DFT results

SrPdPO6 (space group P312)
functional: r2SCAN meta-GGA
D<sub>calc</sub>: 4.767 g/cm3
average distance from each atom to its closest neighbor: 1.821 angstrom
cell length a: 4.906 angstrom
unit-cell edge length c: 5.364 angstrom
average nearest-neighbor distance at the 6-coordinate Sr site: 2.509 angstrom